Computed values

HSE06 predicts that In₄Ag(100) in I4/m (6.9 Å film) (remark: doubtful) has an electronic density of states near the Fermi level (within about 0.2 eV) of 0.404 states/eV per atom.
r2SCAN gives Pd₇ZrAs₂(100) in I4/mmm (6.1 Å film) an electronic density of states near the Fermi level (within about 0.2 eV) of 0.585 states/eV per atom.
HSE06 gives the (001) surface of Ru6Al5P in Immm (6.3 Å film) an electronic density of states near the Fermi level (within about 0.2 eV) of 0.433 states/eV per atom.
r2SCAN predicts that CrWTa₄(110) in P4/mmm (9.0 Å film) has an electronic density of states near the Fermi level (within about 0.2 eV) of 0.927 states/eV per atom.
r2SCAN gives SnPtMg₂(11-20) in P6₃/mmc (11.5 Å film) (remark: doubtful) an electronic density of states near the Fermi level (within about 0.2 eV) of 0.221 states/eV per atom.
PBEsol predicts that the (100) surface of Y3CBi in P4/mbm (6.9 Å film) has an electronic density of states near the Fermi level (within about 0.2 eV) of 0.866 states/eV per atom.
r2SCAN predicts that Sc₃La₂(11-20) in R-3m (6.8 Å film) has an electronic density of states near the Fermi level (within about 0.2 eV) of 1.461 states/eV per atom.
r2SCAN gives V₂Ti₃N₄(001) in C2/m (6.2 Å film) an electronic density of states near the Fermi level (within about 0.2 eV) of 0.655 states/eV per atom.